HfVN₂ in P-6m2 / GGA-PBE / DOS near EF (about ±0.2 eV) 0.463 states/eV per atom / Fermi velocity averaged over the Fermi surface 3.158 10⁵ m/s
wurtzite SnC / GGA-PBEsol / E_form 0.7 eV/atom
Nb2As3P in Cm / r2SCAN+D3(BJ) / volume 17 A^3/atom
RhPtAl₂ (110) surface in P4/mmm, 8.8 Å film / GGA-PBE / work function Φ 4.8 eV
AlGa₃N₄ in Pm-3m / GW (G₀W₀@PBE) / calculated band gap 2.0 eV; vs expt.: Al0.25Ga0.75N (alloy, amorphous): optical gap = 4.1 eV (film, from transmission cutoff near 300 nm, UV-visible transmission)
TaNbN₂ in P-6m2 / GGA-PBE / DOS near EF (about ±0.2 eV) 0.188 states/eV per atom / Fermi velocity averaged over the Fermi surface 4.596 10⁵ m/s
cubic Laves phase SrRh₂, neutral interstitial carbon atom (Cᵢ), 24-atom cell, Sr-rich / rVV10 (remark: doubtful: it includes the strain energy of another functional's geometry) / formation energy E_f 0.4 eV
BN in P-6m2 / LDA / electron band mass 0.86 mₑ